Simulation summary

Within r2SCAN, phosphorus replacing carbon paired with fluorine replacing carbon in 4H-SiC (charge-state-specific ground-state geometry) (remark: not checked against measurements) is found to have a charge-state +1 relaxation volume, Fermi level pinned to the valence band edge of 17.1 Å^3, an Ω_rel for q = +1 with EF at the conduction-band minimum of 17.5 Å^3, a linear strain dependence of the formation energy under in-plane biaxial tension on (001), defect charge +1, Fermi level pinned at the valence band edge of -259 meV/%, a rate of change of the formation energy with uniaxial-stress tensile strain along [100], q = +1, Fermi energy at the valence band edge, lowest value over orientations of -180 meV/% and an upper limit over orientations of the formation energy vs. tensile strain slope, uniaxial stress along [100], charge +1, Fermi energy at the valence band edge of 15 meV/%.
Within DD-r2SCAN, the hydrogen interstitial paired with silicon replacing hafnium in polar orthorhombic HfO2 in Pca21, No. 29 (charge-state-specific ground-state geometry) (remark: not checked against measurements) is found to have a charge-state -1 relaxation volume, Fermi level pinned to the valence band edge of 7.4 Å^3, an Ω_rel for q = -1 with EF at the conduction-band minimum of 5.6 Å^3, a linear strain dependence of the formation energy under in-plane biaxial tension on (001), defect charge -1, Fermi level pinned at the valence band edge of -177 meV/% and a dE_f/dε (uniaxial stress ∥ [100], tensile ε > 0, q = -1, EF = E_VBM) of -34 meV/%.